Calculated properties

Crystal; System; Theory; Remark; Result
monoanion [Cu(C6H4N3)2]⁻ in water solution; "linear, singlet, ligand bound by 2 ring N; ligand, in any protonation state: benzotriazole"; B3LYP-D4/C-PCM with no outer waters; -; bond length from Cu to the ligand's ring N 1.879 Å
clean TiN(100) surface; one impact of a neutral 15 eV Ar atom, perpendicular impact aimed 1.08 Å off the topmost N and 1.12 Å off Ti 0.2 Å under the top, slab held at 0 K, depths counted downward from the highest host atom, negative above it; r²SCAN molecular dynamics; one trajectory, not a mean; "kinetic energy of the projectile (at 1.3 fs) 15.03 eV; kinetic energy of the projectile (at 8.9 fs) 14.94 eV; kinetic energy of the projectile (at 16.6 fs) 14.72 eV; kinetic energy of the projectile (at 24.4 fs) 13.25 eV; kinetic energy of the projectile (at 33.3 fs) 6.79 eV; kinetic energy of the projectile (at 38 fs) 2.57 eV"
dangling bond on a Ga atom bonded to three N, with F added, near the interface of HfO2 on GaN(0001); interface 1 (HfO2 on Ga-polar GaN(0001)), 0.7 Å into the GaN; DFT (r2SCAN); "one site in one model; the site was built around H, so may be tight; a lower structure may be missing; the passivant also bonds to other atoms; not checked against measurements"; "binding energy (positive if bound) relative to a free F atom (charge 0 before and after) 5.95 eV; binding energy (positive if bound) relative to a free F atom (Fermi level at the VBM of GaN) 3.76 eV; binding energy (positive if bound) relative to a free F atom (Fermi level at mid-gap of GaN) 4.95 eV; binding energy (positive if bound) relative to a free F atom (Fermi level at the CBM of GaN) 5.95 eV"
amorphous In-Zn oxide (In:Zn = 1:2); "O atom (bonded to 1 In and 3 Zn; 3.82 Å from the defect) at interstitial H (charge -1; as H on metal; nearest metals Zn at 1.8 Å, In at 2.0 Å, Zn at 2.8 Å, Zn at 3.0 Å and In at 3.0 Å)"; HSE06 on r²SCAN geometries; "such values missed their lab check; a learned potential made the glass; usually not the lowest form at this charge"; quadrupole coupling C_Q of ¹⁷O 3.03 MHz